Computed values

r2SCAN+rVV10 predicts that a shorted capacitor of wurtzite Al0.67Sc0.33N (0001) between Mo(110) electrodes (8 cation planes thick, ordered alloy with zigzag chains of the rarer cation, bcc Mo strained to fit the film, abrupt single-domain model, with W in place of the metal of the electrode's first plane at its top interface, polarized away from the top interface) (remark: not checked against measurements) has a shift of the top interface's electron barrier from the unmodified interface's of -0.04 eV.